First-principles data

gaseous MoCl3(OEt)⁺, doublet, cation of: trichloro(ethoxo)molybdenum / ωB97X-D3(BJ) / shortest Mo–Cl bond length (central atom to ligand) 2.170 angstrom / largest Mo–Cl separation between centre and ligand 2.182 angstrom / d(Mo–O) 1.749 angstrom / minimum bond angle θ(Cl–Mo–Cl) 103 degrees / widest angle at molybdenum between two Mo–Cl bonds 110 degrees / narrowest Cl–Mo–O angle 104 degrees
amorphous InGaZnO_x (In/Ga/Zn molar ratio 2/1/3), O atom (neighbours Ga at 1.84 Å (which has 3 O), Zn at 2.00 Å (4 O), In at 2.40 Å (5 O), In at 2.46 Å (6 O); 2.54 Å from the defect) at an O vacancy (charge +1; the missing O was bonded to 1 Ga and 3 Zn; nearest metals Ga at 1.8 Å, Zn at 1.9 Å, Zn at 2.4 Å, Zn at 2.4 Å and Zn at 3.3 Å) / HSE06 on r²SCAN geometries (remark: a learned potential made the glass; it may ionize in a larger cell; this form is never the stable one in HSE06) / s-projected atomic spin population (PAW sphere) 0.005 electrons / spin-up minus spin-down p occupancy of the atom's PAW sphere 0.051 electrons